DFT results

r²SCAN+rVV10//rev-vdW-DF2 gives the reaction W((CH3)3CN)(N(CH3)2)2* → W(N(CH3)2)2* + (CH3)3CN* on Si-terminated tetragonal WSi2(112) (remark: this method puts whole depositions too far uphill) a reaction energy at infinite separation of the adsorbed species of -0.33 eV.
r²SCAN+rVV10 predicts that the etch step (*Ge)(*GeH)(*Si)SiH + H(g) → (*Ge)(*GeH)SiH2 + *Si• (H• breaking the Si-Si back bond) on Si0.5Ge0.5(100)-(2×1), with one H on each dimer atom (at a site with one Si that starts bonded to H at 1.49, Si at 2.36, Ge at 2.40 and Ge at 2.45 Å, whose 2.36 Å bond breaks, 1.22 nm² cell) (remark: not checked against measurements; one random arrangement of the alloy) has a reaction energy from separated reactants to product of -1.03 eV.